freestanding (001)-oriented rutile TiO2 (P42/mnm) film 10 cation layers thick, uncapped, biaxial strain: +2% by one-shot HSE06 on r2SCAN+rVV10 orbitals and geometries (remark: not checked against measurements; one-shot gaps come out too wide in this compound; the k-mesh can miss a band edge) -> electron affinity (face with the higher vacuum level) 2.81 eV, electron affinity (face with the lower vacuum level) 2.77 eV, computed band gap (counting any surface states) 4.13 eV
a free-standing (101) film of 5 cation layers cut from tetragonal (P42/nmc) ZrO2, indexed on a 3.6 × 3.6 × 5.2 Å cell, with 3 HCl taken up on each face per 45 Å² cell by r2SCAN+rVV10 (remark: not checked against measurements; sensitive to the arrangement of H; the k-mesh can miss a band edge) -> electron affinity (from the bulk band edge, mean of both faces) 3.88 eV
a free-standing (101) film of 8 cation layers cut from polar orthorhombic (Pca21) Hf0.5Zr0.5O2, polar axis c, Hf and Zr in alternate planes, at +1.5% biaxial strain, bare by HSE06 on r2SCAN+rVV10 geometries (remark: not checked against measurements; it may have no barrier to the lower form; only metastable; the k-mesh can miss a band edge) -> electron affinity (from the bulk band edge, polarization's positive face) 0.76 eV, electron affinity (from the bulk band edge, polarization's negative face) 2.50 eV
freestanding (100)-oriented film of θ-phase Al2O3 (C2/m, 6 cation layers thick), indices based on a 11.8 × 2.9 × 5.6 Å unit cell, 2×1 supercell, coverage of 3 H2O per 33 Å² on each side by one-shot HSE06 on r2SCAN+rVV10 orbitals and geometries (remark: not checked against measurements; some molecules are loosely bound and turn easily; sensitive to the arrangement of H; the k-mesh can miss a band edge) -> electron affinity (from the bulk band edge, mean of both faces) -0.24 eV
a free-standing (111) film of 5 cation layers cut from polar orthorhombic (Pca21) HfO2, polar axis c, with 1 × (F⁻ added on the positive face and O replaced by F on the negative face) per 45 Å² cell by one-shot HSE06 on r2SCAN+rVV10 orbitals and geometries (remark: not checked against measurements; the k-mesh can miss a band edge) -> electron affinity (from the bulk band edge, polarization's positive face) 2.46 eV, electron affinity (from the bulk band edge, polarization's negative face) 1.80 eV
a free-standing (100) film of 3 cation layers cut from cubic (fluorite, Fm-3m) CeO2, bare by one-shot HSE06 on r2SCAN+rVV10 orbitals and geometries (remark: not checked against measurements; one-shot gaps come out too wide in this compound; the k-mesh can miss a band edge) -> electron affinity (from the bulk band edge, mean of both faces) 3.57 eV
freestanding (101)-oriented rutile GeO2 (P42/mnm) film 6 cation layers thick, 2 by 1 cell, each surface having taken up 5 H2O for every 46 Å² by r2SCAN+rVV10 (remark: not checked against measurements; some molecules are loosely bound and turn easily; sensitive to the arrangement of H; the k-mesh can miss a band edge) -> electron affinity (from the bulk band edge, mean of both faces) 4.49 eV
free-standing (01-11) film of 4 cation layers cut from hexagonal (P-3m1) La2O3, indices based on a 3.9 × 3.9 × 6.1 Å unit cell, bare surfaces by r2SCAN+rVV10 (remark: not checked against measurements; the k-mesh can miss a band edge) -> electron affinity (from the bulk band edge, mean of both faces) 0.92 eV
unsupported (100) nanosheet of 6 cation layers taken from the Pbcn polymorph of SnO2 (isostructural with α-PbO2), hkl in the 4.7 × 5.7 × 5.2 Å cell setting, 2 HF/30 Å² adsorbed on each face by r2SCAN+rVV10 (remark: not checked against measurements; sensitive to the arrangement of H; the k-mesh can miss a band edge) -> electron affinity (from the bulk band edge, mean of both faces) 6.53 eV
β-Ga2O3(001) slab in vacuum (6 cation layers, bulk space group C2/m), indexed on a 12.2 × 3.0 × 5.8 Å cell, 2×1 cell, with 1 × (O replaced by 2 F) on each face per 37 Å² cell by one-shot HSE06 on r2SCAN+rVV10 orbitals and geometries (remark: not checked against measurements; the k-mesh can miss a band edge) -> electron affinity (from the bulk band edge, mean of both faces) 5.31 eV